DFT results

Within r2SCAN+rVV10, I6InK2Na [R3, #146] is found to have a calculated direct band gap with SOC of 1.75 eV.
Within r2SCAN+rVV10, C12H20AuN3Se [P-1, #2] is found to have a calculated direct band gap with SOC of 3.93 eV.
HfNaRbS3 [C2/c, #15] was studied in r2SCAN+rVV10, where its calculated direct band gap with SOC equals 2.60 eV.
Bi(SO4)(OH) [P21/c] was studied in r2SCAN meta-GGA, where its calculated direct band gap with SOC equals 3.63 eV.
Within r2SCAN meta-GGA, PbRbSc [P4/nmm, #129] is found to have a calculated direct band gap with SOC of 0.72 eV.
AlBa3Sb3 [Cmce, #64] was studied in r2SCAN+rVV10, where its calculated direct band gap with SOC equals 0.58 eV.
Within r2SCAN+rVV10, LaSb3Se6 [P21/m, #11] is found to have a calculated direct band gap with SOC of 0.90 eV.
Within r2SCAN meta-GGA, CuInS5Sb2 [Cmc21, #36] is found to have a calculated direct band gap with SOC of 0.71 eV.
Ag4HfSe4 [I-42m] was studied in r2SCAN+rVV10, where its calculated direct band gap with SOC equals 1.63 eV.
B4LaW [Pbam, #55] was studied in r2SCAN meta-GGA, where its calculated direct band gap with SOC equals 0.41 eV.
Within r2SCAN meta-GGA, CsO8S2Sb [P212121, #19] is found to have a calculated direct band gap with SOC of 4.67 eV.
Within r2SCAN+rVV10, BaI8PbSr2 [P2/m, #10] is found to have a calculated direct band gap with SOC of 2.72 eV.
Within r2SCAN+rVV10, C9H5O5Re [P-1, #2] is found to have a calculated direct band gap with SOC of 3.50 eV.
Within r2SCAN meta-GGA, BiO8PaSi2 [I-4m2, #119] is found to have a calculated direct band gap with SOC of 2.26 eV.
ordered Rb2AuSb0.5P0.5 [Amm2, #38] was studied in r2SCAN+rVV10, where its calculated direct band gap with SOC equals 1.18 eV.
BaHfS2Se [P4/mmm, #123] was studied in r2SCAN+rVV10, where its calculated direct band gap with SOC equals 1.00 eV.